DFT results

Calculations on the (3-1-21) surface of LiAlZr6I12 (space group R-3) with r2SCAN+rVV10 yield a surface energy of 0.29 J/m².

Calculations on the (10-1) surface of Sc2HfGe4Se9 (space group P-1) with r2SCAN+rVV10 yield a surface energy of 0.40 J/m².

With DFT-r2SCAN, we obtain for a Ca17CuMo5O36Re(012) slab (space group P1) a surface energy of 0.98 J/m².

With DFT-r2SCAN, we obtain for the (110) surface of GaAlN2 (space group F-43m) a surface energy of 2.26 J/m².

With r2SCAN+U, we obtain for a BaO5Sr2Ti(100) slab (space group P4/ncc) a surface energy of 0.86 J/m².

With r2SCAN+rVV10, we obtain for the (10-17) surface of GeSb2Se4 (space group R3m) (remark: may be polar) a surface energy of 0.40 J/m².

With DFT-r2SCAN, we obtain for an Al12As23Ga11Ge2(11-20) slab (space group P3m1) a surface energy of 0.79 J/m².

With DFT-r2SCAN, we obtain for the (10-1) surface of Pd5Tl3 (space group C2/c) a surface energy of 1.00 J/m².

Calculations on an Al2CsGa2Ir4(001) slab (space group P4/nmm) with r2SCAN+rVV10 yield a surface energy of 0.11 J/m².

With DFT-r2SCAN, we obtain for a HfPt5Zn(113) slab (space group P4/mmm) a surface energy of 1.84 J/m².

With DFT-r2SCAN, we obtain for the (101) surface of NaLi5Cu4Be5Sn4SiS20 (space group I-4) (remark: may be polar) a surface energy of 0.61 J/m².

With DFT-r2SCAN, we obtain for an AgCuGeS4Zn(101) slab (space group I-4) (remark: may be polar) a surface energy of 0.52 J/m².

Calculations on an O4PtZn2(110) slab (space group Cmm2) with DFT-r2SCAN (remark: may be polar) yield a surface energy of 1.55 J/m².

Calculations on a Cd2STe(01-18) slab (space group R3m) with r2SCAN+rVV10 yield a surface energy of 0.39 J/m².

With DFT-r2SCAN, we obtain for a Ge3HfMgO9(1-11) slab (space group P-1) a surface energy of 1.24 J/m².

With r2SCAN+D4, we obtain for the (01-1) surface of LiC32O4N2H33 (space group P1) a surface energy of 0.15 J/m².

Calculations on an AuNTi2(010) slab (space group Cmcm) with DFT-r2SCAN yield a surface energy of 1.68 J/m².

Calculations on the (100) surface of Na2MgCl4 (space group Fd-3m) with r2SCAN+rVV10 yield a surface energy of 0.40 J/m².

With DFT-r2SCAN, we obtain for the (0001) surface of Ti3Ir2Au2C2 (space group P-3m1) a surface energy of 0.95 J/m².

With DFT-r2SCAN, we obtain for an Al3Ga5O14Pd(20-1) slab (space group Cm) a surface energy of 1.23 J/m².

Calculations on an Ag2O6SiZn3(10-10) slab (space group P31m) with DFT-r2SCAN yield a surface energy of 0.80 J/m².

With DFT-r2SCAN, we obtain for a Li4S5Zn3(101) slab (space group I-4m2) (another termination) a surface energy of 0.56 J/m².

Calculations on an As4Cd2GeSi(114) slab (space group I-4) with r2SCAN+rVV10 yield a surface energy of 0.83 J/m².

With r2SCAN+rVV10, we obtain for a S9Ta4(0001) slab (space group R3m) a surface energy of 0.10 J/m².

Calculations on the (11-23) surface of SrCd2As6O18 (space group R-3m) with r2SCAN+rVV10 yield a surface energy of 0.98 J/m².

With DFT-r2SCAN, we obtain for a BaCo5F24Mn3Pb3(010) slab (space group P1) (remark: may be polar) a surface energy of 0.41 J/m².

Calculations on the (130) surface of BaMgO2 (space group Cmcm) with DFT-r2SCAN yield a surface energy of 0.76 J/m².

With r2SCAN+rVV10, we obtain for a CuIn3Ni(11-20) slab (space group P3m1) (treated as non-magnetic) a surface energy of 1.02 J/m².

Calculations on an AlB2-type manganese diboride(10-11) slab with DFT-r2SCAN yield a surface energy of 1.74 J/m².

With DFT-r2SCAN, we obtain for a F2HfO2Rb2(001) slab (space group I4/mmm) a surface energy of 0.12 J/m².

With DFT-r2SCAN, we obtain for a HfSc5Se8(010) slab (space group Immm) a surface energy of 0.54 J/m².

With DFT-r2SCAN, we obtain for the (11-1) surface of AlTaO4 (space group P2/c) a surface energy of 1.17 J/m².